{"compound": "tetragonal Ra2PoO", "space_group": "P4/nmm", "method": "DFT-HSE06", "computed E_g [eV]": 2.46}
{"compound": "rhombohedral AgPuCl6", "space_group": "R-3", "method": "r²SCAN+rVV10", "valence band effective density of states N_v at room temperature [per cm³]": 2e+20, "energy separation to the next valence band of the same spin [eV]": 0.06, "magnitude of the VBM offset between spin channels [eV]": 0.12}
{"compound": "tetragonal BaY2ZnS5", "space_group": "I4/mcm", "method": "DFT-r2SCAN", "∂E_g/∂p [meV/GPa]": -25.2, "computed volume deformation potential of the band gap a_V [eV]": 1.80, "computed volume deformation potential of the minimum direct band gap [eV]": 1.80, "hydrostatic bulk modulus [GPa]": 71.5}
{"compound": "rhombohedral CuCmO2", "space_group": "R-3m", "method": "DFT-r2SCAN", "in-plane electron effective mass m*_ab [m0]": 0.81, "c-axis electron effective mass [m0]": 0.68}
{"compound": "monoclinic Yb5Pd2", "space_group": "C2/c", "method": "DFT-r2SCAN", "modulus of elasticity in shear [GPa]": 19.7, "Young modulus [GPa]": 51.0, "Poisson's coefficient ν": 0.29, "ρ [g/cm3]": 9.37, "hydrostatic bulk modulus [GPa]": 40.5, "universal elastic anisotropy index": 0.43}
{"compound": "VAu2", "space_group": "Immm", "method": "DFT-r2SCAN", "elastic modulus c44 [GPa]": 78.2, "elastic modulus c55 [GPa]": 68.0, "elastic modulus c66 [GPa]": 100}
{"compound": "orthorhombic GaPSe4", "space_group": "C2221", "method": "r²SCAN+rVV10", "electron band mass [m0]": 0.70}
{"compound": "monoclinic BaPdBr5", "space_group": "C2/c", "method": "r²SCAN+rVV10", "hyperbolic window width [eV]": 1.46, "mean interband ε″ (800–2500 nm)": 1.6}